Y2ScInN4 (P4mm) was studied in PBEsol on HSE06 bands+SOC (remark: doubtful), where its μh,⊥ (⊥ to strained plane, T = 300 K) equals 20.34 cm² V⁻¹ s⁻¹.
Within PBEsol on HSE06 bands+SOC, B4N3P (Cm, #8) ((001) in-plane biaxial strain of -1%) (remark: doubtful) is found to have a μh,⊥ (⊥ to strained plane, T = 300 K) of 247.4 cm² V⁻¹ s⁻¹.